Within PBEsol (partly with r2SCAN force constants) + T-matrix and Boltzmann transport, Hf on Si's site in zinc-blende GeSi [F-43m] (ordered model, neutral, 1e20 defects/cm³) (remark: the same calculation in r2SCAN missed its lab check; from a small supercell, whose images affect the defect strongly; the real, disordered material conducts heat much less well) is found to have a mean phonon-defect scattering rate (0.5 THz) of 0.19 ns⁻¹, a mean phonon-defect scattering rate (1 THz) of 6.6 ns⁻¹, a mean phonon-defect scattering rate (1.5 THz) of 360 ns⁻¹, a mean phonon-defect scattering rate (2 THz) of 190 ns⁻¹, a mean phonon-defect scattering rate (3 THz) of 110 ns⁻¹ and a mean phonon-defect scattering rate (4 THz) of 84 ns⁻¹. Within r²SCAN, an O atom (bonded to 4 Zn at 1.91 to 1.99 Å) in amorphous In-Zn oxide (In:Zn = 1:5) (defect-free, quenched sample 1) (remark: such values missed their lab check; a learned potential made the glass; the sign means little, as η is near 1) is found to have a quadrupole coupling C_Q of ¹⁷O of 1.37 MHz and a field-gradient asymmetry η of 1. Within B2GP-PLYP-D3(BJ)//ωB97X-D3(BJ), gas-phase OH⁺ formation via e⁻ + NiCl(OH) → NiCl + OH⁺ + 2e⁻ (remark: not checked against measurements; spin-contaminated; an electronic state is unsure) is found to have a thermochemical threshold energy at 0 K of 17.17 eV. Within transition-state theory on CCSD(T)//PBE0-D3(BJ), the gas-phase reaction TiCpH(NMe2)2 → TiCp(NMe2) + HNMe2 (remark: not checked against measurements; the saddle lies below the separated products; the products need a change of spin) is found to have a log10 of the high-pressure rate constant in s⁻¹ (200 °C) of -5.1, a log10 of the high-pressure rate constant in s⁻¹ (300 °C) of -1.9 and a log10 of the high-pressure rate constant in s⁻¹ (400 °C) of 0.4. Within RPBE//rev-vdW-DF2, the (201) facet of PdAl [P213] (outer planes as cut: Pd/Pd/Pd/Al at depths of 0.0/0.4/0.6/0.8 Å) (remark: not checked against measurements) is found to have a surface energy (at mid-range chemical potentials) of 1.6 J/m². Within r2SCAN+rVV10, the removal of one surface atom as H2O(g) on OH-terminated α-cristobalite SiO2(101) (4.9 single Si-OH per nm²) after uptake of 1.2 HCl per nm² (1.63 nm² cell) (remark: not checked against measurements; an upper bound) is found to have a removal energy (at the easiest site found, with any ligands taken from the surface) of 0.86 eV. Within HSE06, a Si dangling bond with three O back bonds near the interface of SiO2 on 4H-SiC{0001} polar faces (4.6 Å into the amorphous SiO2 from interface 1, the Si face, (0001), of 4H-SiC against SiO2, Fermi level at the VBM of 4H-SiC, against H2 molecules) (remark: one site in one model; not checked against measurements) is found to have a formation energy from the H-passivated site (charge +1) of -0.09 eV, a formation energy from the H-passivated site (charge 0) of 1.98 eV and a formation energy from the H-passivated site (charge -1) of 5.08 eV. Within optB88-vdW//rev-vdW-DF2, the reaction Al(N(CH3)2)2(acac)* → Al(N(CH3)2)(acac)* + N(CH3)2* on Al-terminated θ-CuAl2(001) (acac: acetylacetonate) (remark: this method puts whole depositions too far uphill) is found to have a reaction energy (each species adsorbed separately) of -0.02 eV. Within scalar-relativistic Hartree-Fock, a neutral Na atom interacting with a neutral Te atom in vacuum (lowest electronic state found, relative to the separate atoms) (remark: not checked against measurements) is found to have an interaction energy (1.3 Å apart) of 29.73 eV, an interaction energy (1.4 Å apart) of 20.90 eV, an interaction energy (1.5 Å apart) of 14.92 eV, an interaction energy (1.6 Å apart) of 10.67 eV, an interaction energy (1.8 Å apart) of 5.239 eV and an interaction energy (2 Å apart) of 2.220 eV. HCO adsorbed on the Ir(211) surface was studied in rev-vdW-DF2 (remark: this method missed its lab check), where its formation energy (against CH4(g), H2O(g) and H2(g)) equals 0.65 eV. The reaction O-H* + Ru(acac)2(CO)2 → O-Ru(acac)(CO)2* + Hacac (Ru(acac)2(CO)2 = bis(acetylacetonato)dicarbonylruthenium) on a-WO3 surface (4.1 OH nm⁻²) representing the native oxide of tungsten (1.46 nm² cell, gas at 10 Pa) was studied in transition-state theory on HSE06-D3(BJ)//r2SCAN+rVV10 (remark: r2SCAN+rVV10 missed its lab check on sticking probabilities; a higher saddle may lie on the way; one patch of a glass that a learned potential made; the saddle covers only part of the step), where its log10 of the net rate per site in s⁻¹, ignoring competing reactions (150 °C) equals 3.9, its log10 of the net rate per site in s⁻¹, ignoring competing reactions (250 °C) equals 2.8, its log10 of the net rate per site in s⁻¹, ignoring competing reactions (350 °C) equals 1.9 and its log10 of the net rate per site in s⁻¹, ignoring competing reactions (450 °C) equals 1.2. a free-standing (100) slab of tetragonal (P42/nmc) ZrO2 with 10 cation layers (indexed on a 3.6 × 3.6 × 5.2 Å cell, bare) was studied in r2SCAN+rVV10 (remark: this method missed its lab check; it may have no barrier to the lower form; only metastable), where its change from the bulk in the spacing between cation layers 1 and 2 (counted from the surface, mean of both faces) equals -16.2 %, its change from the bulk in the spacing between cation layers 2 and 3 (counted from the surface, mean of both faces) equals 9.4 %, its change from the bulk in the spacing between cation layers 3 and 4 (counted from the surface, mean of both faces) equals -2.7 %, its change from the bulk in the spacing between cation layers 4 and 5 (counted from the surface, mean of both faces) equals 1.5 % and its change from the bulk in the spacing between cation layers 5 and 6 (counted from the surface, mean of both faces) equals -0.7 %. Within r²SCAN, an O atom (bonded to 2 In and 2 Ga; 3.08 Å from the defect) at an O vacancy (charge 0; the missing O was bonded to 3 In; nearest metals In at 1.9 Å, In at 2.0 Å, In at 2.1 Å, Zn at 2.9 Å and Ga at 3.4 Å) in a-InGaZnO4 (cooling rate 3 K/ps) (remark: such values missed their lab check; a learned potential made the glass) is found to have a quadrupole coupling C_Q of ¹⁷O of -3.78 MHz and a field-gradient asymmetry η of 0.24. An In atom (with a share of the trapped electrons; neighbours O at 2.10, 2.12, 2.15 and 2.28 Å; nearest metal In at 2.87 Å; 1.85 Å from the defect) at an O vacancy (charge 0; the missing O was bonded to 3 In; nearest metals In at 1.5 Å, In at 1.9 Å, In at 2.6 Å, In at 3.0 Å and In at 3.5 Å) in amorphous 10:1:1 indium-gallium-zinc oxide was studied in HSE06 on r2SCAN geometries (remark: such values missed their lab check, which had only other elements; a learned potential made the glass), where its quadrupole coupling C_Q of ¹¹⁵In equals 125 MHz and its field-gradient asymmetry η equals 0.55. Within r2SCAN+rVV10, an antiparallel bilayer of WSi2N4 on MoSi2N4 with its upper layer shifted 5/6 of the cell's long diagonal from AbBcBbA AcCbCcA stacking (sites lettered from the bottom, anions in capitals, strained to a common lattice, AbBcBbA BaAcAaB is at 1/3) (remark: not checked against measurements) is found to have an energy relative to AbBcBbA BaAcAaB stacking of 60.34 meV per unit cell, an interlayer spacing between the facing atomic planes of 3.274 Å and an electrostatic potential step (vacuum above minus below) of 1.2 mV. a shorted capacitor of tetragonal (P4mm) PbTiO3 (001) between SrO-ended SrRuO3(001) electrodes (17 cation planes thick, ending in TiO2, cubic perovskite SrRuO3 strained to fit the film, abrupt single-domain model, with Hf in place of all the outermost cations at its top interface, polarized away from the top interface, planes counted from the interface that the polarization points away from) was studied in r2SCAN+rVV10 (remark: not checked against measurements), where its out-of-plane polar cation-anion offset in cation plane 13 equals 0.24 Å, its out-of-plane polar cation-anion offset in cation plane 14 equals 0.29 Å, its out-of-plane polar cation-anion offset in cation plane 15 equals 0.22 Å, its out-of-plane polar cation-anion offset in cation plane 16 equals 0.27 Å and its out-of-plane polar cation-anion offset in cation plane 17 equals 0.18 Å.